Simulation summary

## tetragonal (P42/nmc) Hf$_{0.5}$Zr$_{0.5}$O$_2$ doped with 6.25 at.% Ti (cation basis), epitaxially strained to the (111) plane of the polar phase at -2% biaxial strain, in its own lowest-energy orientation, single Hf$_{15}$Zr$_{15}$Ti$_2$O$_{64}$ SQS
HSE06 on r²SCAN+rVV10 geometries results
remark: the same calculation in r2SCAN+rVV10 missed its lab check; the tetragonal cell is distorted, and is tetragonal only on average
energy above the polar Pca2_1 film: -15.6 meV per formula unit

## antipolar orthorhombic (Pbca) HfO$_2$ doped with 6.25 cat.% Ce, epitaxially strained to the (111) plane of the polar phase at +2% biaxial strain, in its own lowest-energy orientation, single Hf$_{30}$Ce$_2$O$_{64}$ SQS
HSE06 on r²SCAN+rVV10 geometries results
remark: not checked against measurements
energy above the polar Pca2_1 film: -2.7 meV per formula unit

## Hf$_{0.5}$Zr$_{0.5}$O$_2$ with the monoclinic P21/c structure, Y acceptors on 6.25% of the cation sublattice, O-site vacancies (1.56%) providing charge compensation, epitaxially strained to the (001) plane of the polar phase at -2% biaxial strain, in its own lowest-energy orientation, single Hf$_{15}$Zr$_{15}$Y$_2$O$_{63}$ SQS
LDA results
remark: not checked against measurements
energy above the polar Pca2_1 film: -14.6 meV per formula unit

## ZrO$_2$ with the monoclinic P21/c structure, Sr acceptors on 3.12% of the cation sublattice, O-site vacancies (1.56%) providing charge compensation, epitaxially strained to the (001) plane of the polar phase at +3% biaxial strain, in its own lowest-energy orientation, single Zr$_{31}$SrO$_{63}$ SQS
r²SCAN+rVV10 results
remark: not checked against measurements
energy above the polar Pca2_1 film: -82.3 meV per formula unit

## Hf$_{0.5}$Zr$_{0.5}$O$_2$:Ce (Pca2₁, Ce on 6.25% of cation sites), epitaxially strained to the (111) plane of the polar phase at +3% biaxial strain, in its own lowest-energy orientation, single Hf$_{15}$Zr$_{15}$Ce$_2$O$_{64}$ SQS
PBEsol results
remark: not checked against measurements
energy above the polar Pca2_1 film: 0.0 meV per formula unit

## antipolar orthorhombic (Pbca) ZrO2 with Ca on 3.12% of the cation sites and compensating vacancies on 1.56% of the O sites, clamped to the polar phase's (001) plane at -1% biaxial strain, in its own lowest orientation, one quasi-random Zr31CaO63 cell
HSE06 on r²SCAN+rVV10 geometries results
remark: not checked against measurements
energy above the polar Pca2_1 film: -11.5 meV per formula unit

## ZrO$_2$ in the centrosymmetric, antipolar orthorhombic Pbca structure, epitaxially strained to the (111) plane of the polar phase at +2% biaxial strain, in its own lowest-energy orientation
PBEsol results
remark: not checked against measurements
energy above the polar Pca2_1 film: -0.9 meV per formula unit

## polar orthorhombic (Pca21) Hf$_{0.5}$Zr$_{0.5}$O$_2$ with Sc on 6.25% of the cation sites and compensating vacancies on 1.56% of the O sites, epitaxially strained to the (111) plane of the polar phase at -2% biaxial strain, in its own lowest-energy orientation, single Hf$_{15}$Zr$_{15}$Sc$_2$O$_{63}$ SQS
r2SCAN results
remark: not checked against measurements
energy above the polar Pca2_1 film: -1.1 meV per formula unit

## antipolar orthorhombic (Pbca) Hf$_{0.5}$Zr$_{0.5}$O$_2$ doped with 6.25 cat.% Ge, epitaxially strained to the (001) plane of the polar phase at +1% biaxial strain, in its own lowest-energy orientation, single Hf$_{15}$Zr$_{15}$Ge$_2$O$_{64}$ SQS
LDA results
remark: not checked against measurements
energy above the polar Pca2_1 film: 10.7 meV per formula unit

## antipolar orthorhombic (Pbca) Hf0.5Zr0.5O2 with La on 6.25% of the cation sites and compensating vacancies on 1.56% of the O sites, clamped to the polar phase's (001) plane at +1% biaxial strain, in its own lowest orientation, one quasi-random Hf15Zr15La2O63 cell
LDA results
remark: not checked against measurements
energy above the polar Pca2_1 film: -13.8 meV per formula unit

## monoclinic (P21/c) ZrO2 with Ce on 6.25% of the cation sites, clamped to the polar phase's (111) plane at -3% biaxial strain, in its own lowest orientation, one quasi-random Zr30Ce2O64 cell
LDA results
remark: not checked against measurements
energy above the polar Pca2_1 film: 27.6 meV per formula unit

## polar orthorhombic (Pca21) HfO2 with Ba on 3.12% of the cation sites and compensating vacancies on 1.56% of the O sites, clamped to the polar phase's (111) plane at +2% biaxial strain, in its own lowest orientation, one quasi-random Hf31BaO63 cell
LDA results
remark: not checked against measurements
energy above the polar Pca2_1 film: 0.0 meV per formula unit